Crystal & Symmetry & Case & Theory & Median mean free path of heat carriers [nm] & Median group speed of heat-conducting phonon modes [km s⁻¹] & Median lifetime of heat-carrying phonons [ps] \\
\hline
SnVS3 & Pnma & at 300 K & r²SCAN+rVV10 & 10 & 1.8 & 5.6 \\